Computed values

Cl36 Mn1 Na18 V5 (P2)
functional: hybrid DFT (HSE06)
remark: the magnetic order is undecided
site magnetic moment (max.): 3.73 μ_B
μ_0M: 0.10 T
energy of the lowest non-ferromagnetic order relative to the ferromagnetic state: 0.0 meV per magnetic atom

half-Heusler MgNiSb
functional: r2SCAN+rVV10
formation energy: -0.4 eV/atom

Cs2 O7 Sc4(112̄0) surface (P3̄1m)
functional: r2SCAN+rVV10
surface energy γ: 0.9 J m-2

barium ruthenate (BaRuO₃) (P6̄m2)
functional: DFT (r2SCAN)
crystal density: 6.57 g/cc
energy above the convex hull of competing phases: 29 meV per atom
E_coh: 5.39 eV/atom